- MoTi in Pmma, 2 + 2 superlattice: DFT (r2SCAN) Mo–neighbour distance averaged over the 11 closest atoms 2.854 angstrom